CdHgTe2 (P3m1), (11-20) surface, 11.5 Å film / r2SCAN meta-GGA / computed band gap: 1.23 eV